Simulation summary

## Ga6Al2Se5S3 (space group P3m1), at 3 GPa
r2SCAN+D3(BJ) results
volume: 21.7 Å³ per atom

## Co5Ga4Al (space group P4/mmm), -0.75% uniaxial strain along [110]
r2SCAN results
volume: 11.4 Å³ per atom

## FrAgSnCl2F4 (space group C2), +1.6% isotropic strain within the (001) plane
PET-MAD-S 1.6 (machine-learned potential) results
volume: 25.5 Å³ per atom

## TiCo (space group Pm-3m), uniaxially strained by -3.6% along [111]
WC results
volume: 12.6 Å³ per atom

## SrMn2N3 (space group Cmcm)
MACE-MPA-0 (machine-learned potential) results
volume: 13.6 Å³ per atom

## C10H10Br4N2Pt (space group C2/m)
rVV10 results
volume: 12.7 Å³ per atom

## LaFe2Si (space group P63/mmc)
optPBE-vdW results
volume: 18.7 Å³ per atom

## La2Y4Li5Ag (space group I4/mmm)
PBEsol results
volume: 25.3 Å³ per atom